First-principles data

Within r2SCAN+U, monoclinic bismuth copper oxide Bi2Cu3O8 in P21/c is found to have a mean Bader basin volume (Bi) of 16.1 Å³, a mean Bader basin volume (Cu) of 9.4 Å³ and a mean Bader basin volume (O) of 12.8 Å³.